formula	space group	system	theory	result
Al4CaPd2Si2Sr	C2, #5	(100) biaxial strain, ε = +2.4%	r2SCAN	V/N 20 A^3/atom
MoN4TiV2	P-6m2, #187	-	r2SCAN	near-Fermi-level density of states (DOS, window half-width ≈ 0.2 eV) 0.564 states/eV per atom; Hill shear modulus 210.0 GPa; modulus of elasticity (Hill average) 519.6 GPa; C11 560.2 GPa; C12 194.7 GPa; C13 181.2 GPa